Computed values

* C11H16BrN [P21]: r2SCAN+rVV10 effective mass m_n* for electrons 13° away from the c axis 6.1 m0, electron mass parallel to the b-axis 6.2 m0, effective electron mass at 13° to the a* axis 10 m0
* Rb2SrZn2Se4 [C2/m]: r2SCAN+rVV10 electron mass parallel to the b-axis 0.21 m0, electron effective mass m_e* at 10° to [10−1] 0.27 m0, electron effective mass m_e* at 28° to [101] 0.29 m0
* Bi6HfO16P2 [C2]: r2SCAN meta-GGA electron mass 5° off the ab-plane normal 0.40 m0, electron mass parallel to the b-axis 0.42 m0, m_e* at 5° from a 3.0 m0
* Sr4Fe4O11 [Pnnm]: r2SCAN+U electron m* (∥ c) 0.63 m0, m_e*[100] 0.89 m0, electron mass parallel to the b-axis 5.2 m0
* UGaCl6 [C2/m]: r2SCAN+rVV10 electron m* (∥ c) 3.5 m0
* MnMg2NaBr8 [P2/m]: r2SCAN+U+rVV10 electron mass parallel to the b-axis 8.5 m0
* In2TlBr3 [P21/m]: r2SCAN+rVV10 effective mass m_n* for electrons 2° away from the c axis 0.30 m0, electron mass parallel to the b-axis 0.32 m0, effective electron mass at 2° to the a* axis 0.39 m0
* RbBiMnCl6 [P-31c]: r2SCAN+U+rVV10 conduction-band effective mass parallel to the ab plane 1.2 m0, electron m* (∥ c) 5.2 m0
* C36H26N8 [P-1]: r2SCAN+rVV10 electron effective mass m_e* at 6° to [110] 0.95 m0, electron effective mass m_e* at 17° to [1−10] 2.1 m0, out-of-plane (⊥ ab) electron effective mass m* 31 m0
* NaBS4O14 [P21/c]: r2SCAN meta-GGA effective mass m_n* for electrons 7° away from the c axis 0.72 m0, electron mass parallel to the b-axis 0.86 m0, effective electron mass at 7° to the a* axis 0.89 m0
* CsRbHgF6 [P3m1]: r2SCAN meta-GGA conduction-band effective mass parallel to the ab plane 8.8 m0
* AuGa4S7 [Pmn21]: r2SCAN+rVV10 m_e*[100] 1.6 m0, electron mass parallel to the b-axis 6.8 m0, electron m* (∥ c) 10 m0
* MoS2 [P-6m2]: r2SCAN+rVV10 conduction-band effective mass parallel to the ab plane 0.50 m0, electron m* (∥ c) 6.5 m0 [measured: MoS2 (P63/mmc): electron mass 0.85 m_e (approximate, electron-doped surface layer, density of order 1e13 cm-2, ARPES)]
* Ga2ScCl5 [C2/c]: r2SCAN+rVV10 electron mass parallel to the b-axis 1.2 m0, electron m* (∥ c) 1.3 m0, conduction-band effective mass along the bc-plane normal 18 m0
* Li2CaNpSe4 [P2/m]: r2SCAN meta-GGA electron mass parallel to the b-axis 4.0 m0, electron effective mass m_e* at 7° to [10−1] 17 m0
* Zr3Sr4O10 [Pbca]: r2SCAN meta-GGA electron mass parallel to the b-axis 0.50 m0, m_e*[100] 0.61 m0, electron m* (∥ c) 3.4 m0